Computed values

* amorphous-phase InGaZnO4, O atom (bonded to 1 In, 2 Ga and 1 Zn; 2.58 Å from the defect) at an O vacancy with one H 2.6 Å away (charge -1; as H on metal; the missing O was bonded to 1 In, 1 Ga and 1 Zn; the metals nearest to the vacant site are In at 1.5 Å, Ga at 1.6 Å, Ga at 2.6 Å, Ga at 3.5 Å and Ga at 3.6 Å): HSE06 on r²SCAN geometries (remark: such values missed their lab check; a learned potential made the glass; the structure isn't a minimum in HSE06; metals trap two of the electrons, and in HSE06 such forms are almost never as stable as charge +1) C_Q(¹⁷O) 2.89 MHz
* amorphous indium-gallium oxide (2:1 In:Ga), O atom (bonded to 1 In and 2 Ga; 2.73 Å from the defect) at an O vacancy holding two H (charge +2; as one H on metal and a hydroxyl; the missing O was bonded to 1 In and 2 Ga; nearest metals Ga at 1.8 Å, Ga at 2.0 Å, In at 2.6 Å, In at 3.3 Å and In at 3.3 Å): LAK on r²SCAN geometries (remark: such values missed their lab check; a learned potential made the glass; includes a lasting rearrangement of the glass) C_Q(¹⁷O) 5.07 MHz
* amorphous phase of In-Ga-Zn-O with 5:1:3 cation stoichiometry, O atom (bonded to 1 In and 2 Zn; 2.78 Å from the defect) at two interstitial H from a split H2 (charge 0; as one H on metal and a hydroxyl; the metals nearest to either H are Zn at 1.7 Å, Zn at 2.0 Å, In at 2.5 Å, In at 2.6 Å and In at 2.6 Å): LAK on r²SCAN geometries (remark: such values missed their lab check; a learned potential made the glass) C_Q(¹⁷O) 3.21 MHz
* amorphous indium-zinc oxide (1:2 In:Zn), O atom (bonded to 4 Zn; 3.31 Å from the defect) at interstitial H (charge -1; as H on metal; nearest metals Zn at 1.7 Å, Zn at 1.7 Å, Zn at 2.6 Å, Zn at 2.7 Å and Zn at 2.9 Å): HSE06 on r²SCAN geometries (remark: such values missed their lab check; a learned potential made the glass; usually not the lowest form at this charge; includes a lasting rearrangement of the glass; the sign means little, as η is near 1) C_Q(¹⁷O) 2.31 MHz
* amorphous phase of In-Ga-Zn-O with 1:3:6 cation stoichiometry, O atom (bonded to 2 Ga and 1 Zn; 2.75 Å from the defect) at interstitial H (charge -1; as a hydroxyl; nearest metals Zn at 2.3 Å, Zn at 2.4 Å, Ga at 2.6 Å, Zn at 2.6 Å and In at 3.0 Å): HSE06 on r²SCAN geometries (remark: such values missed their lab check; a learned potential made the glass; metals trap two of the electrons, and in HSE06 such forms are almost never as stable as charge +1; includes a lasting rearrangement of the glass) C_Q(¹⁷O) 4.98 MHz
* amorphous phase of In-Ga-Zn-O with 2:3:1 cation stoichiometry, O atom (bonded to 1 In and 2 Ga; 3.78 Å from the defect) at an O vacancy holding one H (charge +1; as H on metal; the missing O was bonded to 2 In and 2 Ga; nearest metals Ga at 1.9 Å, Ga at 2.4 Å, In at 2.4 Å, In at 2.8 Å and In at 3.4 Å): LAK on r²SCAN geometries (remark: such values missed their lab check; a learned potential made the glass) C_Q(¹⁷O) 5.28 MHz
* amorphous indium-gallium oxide (1:1 In:Ga), O atom (bonded to 3 In and 1 Ga; 3.97 Å from the defect) at interstitial H (charge +1; as a hydroxyl; nearest metals In at 2.5 Å, Ga at 2.7 Å, In at 2.7 Å, In at 2.8 Å and Ga at 2.9 Å): DFT (r2SCAN) (remark: such values missed their lab check; a learned potential made the glass) C_Q(¹⁷O) -2.58 MHz, η (EFG) 0.61
* amorphous phase of In-Ga-Zn-O with 1:1:2 cation stoichiometry, O atom (bonded to 2 In and 1 Ga; 2.85 Å from the defect) at an O vacancy with one H 3.4 Å away (charge -1; as H on metal; the missing O was bonded to 1 Ga and 3 Zn; the metals nearest to the vacant site are Zn at 1.5 Å, Ga at 1.6 Å, Zn at 2.8 Å, Zn at 3.3 Å and Zn at 3.4 Å): LAK on r²SCAN geometries (remark: such values missed their lab check; a learned potential made the glass; metals trap two of the electrons, and in HSE06 such forms are almost never as stable as charge +1) C_Q(¹⁷O) 4.44 MHz